{"formula": "Si", "case": "substitutional zinc dopant complexed with a hydrogen interstitial defect, charge 0, spin 1/2, about C1 symmetry, nucleus: Si with 4 Si at 2.35 to 2.36 Å, 3.76 Å from the atom with the most spin", "xc": "PBEsol on HSE06 geometries", "remark": "probably depends on the cell's size; the isotropic part lacks core polarization", "A_iso(²⁹Si) [MHz]": -5.90, "anisotropic HF interaction constant b for ²⁹Si (defined by A∥ = a + 2b) [MHz]": -2.92}
{"formula": "hexagonal Ru", "sg": "P6_3/mmc, hexagonal", "case": "I1 stacking fault on (0001), biaxially stretched by 2% in the plane", "xc": "LDA on r2SCAN geometries", "remark": "not checked against measurements", "fault energy per unit area [mJ/m²]": 391}
{"formula": "isolated neutral Rb–Au diatomic system", "case": "energies in the center-of-mass system, collision at zero impact parameter, lowest state found", "xc": "scalar-relativistic r2SCAN", "remark": "not checked against measurements", "classical turning point at 1 eV [Å]": 2.044, "classical turning point at 3 eV [Å]": 1.930, "classical turning point at 10 eV [Å]": 1.719, "classical turning point at 30 eV [Å]": 1.477, "classical turning point at 100 eV [Å]": 1.199, "classical turning point at 300 eV [Å]": 0.958}
{"formula": "isolated neutral C–Bi diatomic system", "case": "energies in the center-of-mass system, collision at zero impact parameter, lowest state found", "xc": "scalar-relativistic r2SCAN", "remark": "not checked against measurements; lacks spin-orbit coupling, which matters here", "classical turning point at 1 eV [Å]": 1.561, "classical turning point at 3 eV [Å]": 1.499, "classical turning point at 10 eV [Å]": 1.363, "classical turning point at 30 eV [Å]": 1.171, "classical turning point at 100 eV [Å]": 0.914}
{"formula": "4H-SiC", "sg": "P63mc", "case": "Ga on C's site, 4H polytype, hexagonal (h) C site, charge +1, 2 unpaired electrons, no free-carrier scattering, 1e20 defects/cm³, averaged over directions", "xc": "PBEsol (partly with r2SCAN force constants) + T-matrix and Boltzmann transport", "remark": "the same calculation in r2SCAN missed its lab check on dopants that give free carriers; the defect's scattering is probably a little low; leaves out scattering by the defect's spin or reorientation; from a small supercell, whose images affect the defect strongly; sensitive to a small gap between the defect's levels", "LTC at 300 K with the defect modelled solely by changes in interatomic force constants [W/(m K)]": 154}
{"formula": "InGaZnO4 in the amorphous state", "case": "O atom (neighbours Ga at 1.89 Å (which has 5 O), In at 2.04 Å (4 O), In at 2.25 Å (6 O); 4.06 Å from the defect) at an O vacancy holding one H (charge 0; as H on metal; the missing O was bonded to 1 In and 3 Zn; nearest metals Zn at 1.7 Å, Zn at 1.9 Å, Zn at 2.6 Å, In at 2.7 Å and Ga at 3.2 Å)", "xc": "LAK on r2SCAN geometries", "remark": "a learned potential made the glass; this form is never the stable one in HSE06", "s-channel spin population in the atom's projector augmented-wave sphere [electrons]": 0.006, "n_p↑ − n_p↓ within the atomic PAW sphere [electrons]": 0.123}
{"formula": "rutile O2Sn", "sg": "P4_2/mnm, tetragonal", "case": "vacancy on O's site, neutral, defect concentration 1 × 10²⁰ cm⁻³", "xc": "PBEsol (partly with r2SCAN force constants) + T-matrix and Boltzmann transport", "remark": "the same calculation in r2SCAN missed its lab check; a lower structure may have been missed; this charge state may not be the stable one", "average rate of phonon scattering by defects at 1.5 THz [ns⁻¹]": 54, "average rate of phonon scattering by defects at 2 THz [ns⁻¹]": 200, "average rate of phonon scattering by defects at 3 THz [ns⁻¹]": 72, "average rate of phonon scattering by defects at 4 THz [ns⁻¹]": 61, "average rate of phonon scattering by defects at 6 THz [ns⁻¹]": 66, "average rate of phonon scattering by defects at 8 THz [ns⁻¹]": 69}
{"formula": "wurtzite CdS", "case": "tantalum substitutional on cadmium", "xc": "r2SCAN+rVV10 with HSE06 band edges", "remark": "a further charge may be stable", "maximum stable charge state [e]": 3, "lowest thermodynamically stable charge state [e]": 0.00}
{"formula": "beta-N4Si3", "sg": "P6_3/m, hexagonal", "case": "iridium substitutional on silicon, net charge +1 e", "xc": "DFT (r2SCAN)", "Bader charge on a single N atom at 1.8 Å from the defect centre [e]": -1.64, "q_Bader(N) averaged over 2 atoms 1.9 Å from the defect center [e]": -1.79, "Bader charge on a single N atom at 2.0 Å from the defect centre [e]": -1.79, "Bader charge on a single N atom at 2.6 Å from the defect centre [e]": -2.21, "Bader charge on a single Si atom at 2.9 Å from the defect centre [e]": 3.08, "q_Bader(Si) averaged over 2 atoms 3.0 Å from the defect center [e]": 3.09}
{"formula": "bare Co(0001)", "case": "adsorbed product of the step Ru(dmbd)(CO)3 → Ru(dmbd)(CO)2* + CO* (dmbd = 2,3-dimethylbutadiene), coverage 1.19 per nm²", "xc": "r2SCAN on r2SCAN+rVV10 geometries", "remark": "the product may have lower forms", "work function Φ of the adsorbate/substrate system [eV]": 4.30}
{"formula": "gas-phase electron-impact dissociative ionization P(SH)2 + e⁻ → SH⁺ + P(SH) + 2e⁻", "xc": "CCSD(T)//ωB97X-D3(BJ)", "remark": "not checked against measurements; a ground state's spin is unsure", "0 K thermochemical limit for the reaction [eV]": 13.03}
{"formula": "non-crystalline In-Zn oxide of metal composition In:Zn = 2:1", "case": "In atom (bonded to 5 O; 3.60 Å from the defect) at an O vacancy holding two H (charge 0; as two H on metals; the missing O was bonded to 4 In; nearest metals In at 2.1 Å, In at 2.2 Å, In at 2.7 Å, In at 3.0 Å and In at 3.5 Å)", "xc": "DFT (r2SCAN)", "remark": "not checked against measurements; a learned potential made the glass; the structure isn't a minimum in HSE06; with the core hole its sign may differ", "In 1s binding energy shift in the initial-state approximation, relative to the In mean in the pristine film [eV]": 0.25, "In 1s BE shift (initial state only, same atom, defective minus pristine) [eV]": 0.13}
{"formula": "cyclo-CCH2CH2CH(O)CHCH2CH2CH adsorbed on Rh(211)", "xc": "rev-vdW-DF2", "adsorbate net charge from Bader charge analysis [e]": -0.59, "adsorbate-induced work function change, one adsorbate per 1.07 nm² [eV]": -0.68, "highest adsorbate normal-mode frequency (harmonic approximation) [cm-1]": 2989}
{"formula": "NO* + * → N* + O* on Al-terminated Al3Ta(110), with * a surface site", "xc": "rev-vdW-DF2", "remark": "not checked against measurements", "reaction energy for separately adsorbed reactants and products [eV]": -3.21}
{"formula": "free-standing phosphorene monolayer with Te at one P site", "xc": "hybrid DFT (HSE06)", "remark": "a charge is only barely stable; such values missed their lab check", "(0/−1) defect level above the top of the valence band [eV]": 1.58, "(0/−1) defect level below the bottom of the conduction band [eV]": 0.01, "CTL (0/-1) w.r.t. vacuum [eV]": -3.88}
{"formula": "chlorinated monoclinic HfO2(-111), with 9.2 Cl per nm²", "case": "top Hf atom (originally bonded to 4 O and 3 Cl) carrying 2 OCH3 (the surface has 2 Cl fewer), 1.31 nm² cell", "xc": "r2SCAN+rVV10", "remark": "includes the strain of a crowded layer", "QTAIM charge of the Hf atom [e]": 2.70, "total net charge on the ligands (Bader) [e]": -1.37, "outward shift of the Hf atom [Å]": -0.01, "shortest Hf–surface bond length [Å]": 2.00, "residual coordination number of the Hf atom to the surface": 5}
{"formula": "a-In–Ga–Zn–O with cation ratio In:Ga:Zn = 10:1:1", "case": "O atom (bonded to 3 In and 1 Ga at 1.88 to 2.23 Å), melt-quench model no. 4, without defects", "xc": "LAK on r2SCAN geometries", "remark": "such values missed their lab check; a learned potential made the glass", "¹⁷O quadrupolar coupling constant C_Q [MHz]": -2.83}
{"formula": "gas-phase reaction TaCl4(OiPr) → TaHCl4 + Me2CO", "xc": "ωB97M-V//PBE0-D3(BJ)", "remark": "not checked against measurements", "reaction enthalpy change, ΔH_rxn (298 K) [kJ mol⁻¹]": 205.9, "ΔG_rxn at 298 K and 1 bar [kJ mol⁻¹]": 153, "ΔG_rxn at 500 K and 1 bar [kJ mol⁻¹]": 115, "ΔG_rxn at 700 K and 1 bar [kJ mol⁻¹]": 77}
{"formula": "cluster of 6 Cu atoms on the clean W termination of WC(0001)", "case": "lowest-energy structure found, unreacted with the surface", "xc": "RPBE", "remark": "the same calculation in r2SCAN+rVV10 missed its lab check; a larger cell may hold a lower, longer shape", "E_b = [n E_adatom/slab − E_cluster/slab − (n − 1) E_slab]/n [eV]": 0.17, "energy cost of splitting off one atom as an isolated adatom [eV]": 0.19, "energy per atom relative to the bulk metal [eV]": -0.04, "average energy per atom needed to remove all atoms of the cluster from the surface to vacuum as free atoms [eV]": 3.08, "E_4 + E_2 − E_N (adsorbed clusters, N the total number of atoms) [eV]": 0.49, "E_3 + E_3 − E_N (adsorbed clusters, N the total number of atoms) [eV]": 0.37}
{"formula": "unsupported (001) nanosheet comprising 6 cationic layers of orthorhombic Pca21-Hf0.5Zr0.5O2", "case": "polar axis c, Hf and Zr in alternate planes, with 1 × (O replaced by N on the positive face and O replaced by F on the negative face) per 26 Å² cell", "xc": "r2SCAN+rVV10", "remark": "not checked against measurements; rough, as the bare film leaves this phase", "energy change from the bare film (per pair of charges put on the faces, taking up HF and NH3 and giving off H2O, negative if favorable) [eV]": 2.080}
{"formula": "gas-phase dissociative ionization e⁻ + AlMe3(NCMe) → AlMe2(NCMe)⁺ + CH3 + 2 e⁻", "case": "NCMe: acetonitrile", "xc": "CCSD(T)//ωB97X-D3(BJ)", "remark": "not checked against measurements", "0 K thermochemical limit for the reaction [eV]": 8.25}
{"formula": "isolated neutral Nb–Au diatomic system", "case": "lowest electronic state found, relative to the separated-atom limit", "xc": "scalar-relativistic MP2", "remark": "not checked against measurements", "pair potential V(r) at r = 0.35 Å [eV]": 10852.9, "pair potential V(r) at r = 0.8 Å [eV]": 694.5, "pair potential V(r) at r = 0.9 Å [eV]": 416.9, "pair potential V(r) at r = 1 Å [eV]": 254.8, "pair potential V(r) at r = 1.1 Å [eV]": 158.3, "pair potential V(r) at r = 1.2 Å [eV]": 99.41}
{"formula": "amorphous TiO2 with 4.1 OH per nm²", "case": "reaction HfCp(NMe2)3 → Hf(C5H5)(NMe2)2* + NMe2* (HfCp(NMe2)3 = (cyclopentadienyl)tris(dimethylamido)hafnium), 1.46 nm² cell, gas at 10 Pa", "xc": "transition-state theory on HSE06-D3(BJ)//r2SCAN+rVV10", "remark": "r2SCAN+rVV10 missed its lab check on sticking probabilities; a higher saddle may lie on the way; one patch of a glass that a learned potential made; the adsorbed molecule has a nearly broken bond; the product can fall back, so it assumes a further step that takes 1 s; with estimated vibrations", "log10(net TOF / s⁻¹) at 150 °C, without competing reactions": 3.2, "log10(net TOF / s⁻¹) at 250 °C, without competing reactions": 2.0, "log10(net TOF / s⁻¹) at 350 °C, without competing reactions": -1.1, "log10(net TOF / s⁻¹) at 450 °C, without competing reactions": -3.4}
{"formula": "self-trapped hole center in a-Ga2O3 (peroxide configuration, q = +2)", "case": "on atoms within a few Å of an O site at the VBM, initial O–Ga bond lengths 1.87, 1.98 and 2.07 Å", "xc": "DFT (r2SCAN)", "remark": "a learned potential made the glass; not checked against measurements, and a related check on crystals missed; one site in one model", "(+2/0) defect level below the bottom of the conduction band [eV]": 1.98, "(+2/0) defect level above the top of the valence band [eV]": 0.31}